Computed values

## O vacancy near the interface of amorphous Al2O3 on single-layer MoS2, 2.8 Å into the amorphous Al2O3 from interface 2, at a site bonded to 3 Al
HSE06+D3(BJ) results
remark: one site in one model; one charge is only metastable; includes a wider rearrangement of the stack; this method missed its lab check
vertical level above valence band of monolayer MoS2 (charge 0 to +1): 2.06 eV
relaxation energy after the vertical transition (charge 0 to +1): 0.42 eV
mass-weighted displacement ΔQ between the charge states (+1/0): 1.9 amu^½ Å

## interstitial O near the interface of amorphous SiO2 on monolayer MoS2, 0.1 Å into the monolayer MoS2 from interface 1, bonded to 1 S at charge 0, bonded to 1 S at charge -2
HSE06+D3(BJ) results
remark: one site in one model; one charge is only metastable; includes a wider rearrangement of the stack; not converged with the cell's size; a charge may be bound only by the small cell; this method missed its lab check
vertical level above valence band of monolayer MoS2 (charge -2 to -1): 2.16 eV
relaxation energy after the vertical transition (charge -2 to -1): 0.24 eV
mass-weighted displacement ΔQ between the charge states (-1/-2): 3.2 amu^½ Å